Q: What does DFT-r2SCAN give for SnCu2Ag (space group R3m, #160)?
A: The mean atomic volume is 15.8 A^3/atom.

Q: What does rev-vdW-DF2 give for MnCl2 (space group P-3m1, #164) (cell parameters taken from NiCl2)?
A: The magnetization M is 1.67 μB per atom.

Q: What does DFT-PBEsol give for NbTeF2 (space group P4/mmm, #123)?
A: The wavenumber of the lowest-lying optical phonon at the Brillouin zone centre (negative if imaginary) is 69.93 cm-1.

Q: What does TPSS give for Cr4ZnGeC2 (space group P-6m2) (remark: doubtful: it includes the strain energy of another functional's geometry)?
A: The formation energy is -0.06 eV per atom.

Q: What does rigid-ion Morse (force field) give for SnZrBa2O6 (space group Fm-3m, #225)?
A: The wavenumber of the lowest-lying optical phonon at the Brillouin zone centre (negative if imaginary) is 112.0 cm-1.

Task: estimate the DFT-PBE result for SnTiSr2O6 (space group Fm-3m, #225) (under an applied pressure of 3 GPa).
Answer: mean atomic volume 12.8 A^3/atom

Task: estimate the r²SCAN+rVV10 result for SnO (space group Cmc21, #36).
Answer: calculated band gap Eg 1.47 eV
Experimentally, SnO (P4/nmm) has a band gap of 0.7 eV.

Q: What does MACE-MPA-0 (machine-learned potential) give for TiHfPb2O6 (space group P4mm, #99) (biaxially strained by +1.5% in the (100) plane, cell otherwise fixed)?
A: The E(ε) − E(0) is 4.656 meV atom⁻¹ and the mean in-plane stress (negative in compression) is 3.402 GPa.

Task: estimate the DFT-PBEsol result for perovskite MnRbF3 (space group Pm-3m, #221) (-1% (001) biaxial strain).
Answer: average electron effective mass 0.47 mₑ

Task: estimate the PBE+D3(BJ) result for AlB5As6 (space group Amm2) (at 2 GPa).
Answer: lattice parameter a 6.621 Å, b-axis length 3.442 Å, lattice parameter c 18.30 Å, mass density 4.226 g/cm³, avg. NN distance rNN 1.975 Å and shortest bond length from As to its first coordination sphere 1.880 Å

Q: What does PET-MAD-S 1.6 (machine-learned potential) give for AlInN2 (space group P3m1, #156)?
A: The formation energy is -0.77 eV per atom.

Q: What does DFT-PBEsol give for TaDyO4 (space group P2/c, #13) (+2% (010) biaxial strain)?
A: The maximum distance from Dy to its first-shell neighbors is 2.485 Å and the strain perpendicular to the (010) plane is -1.859 %.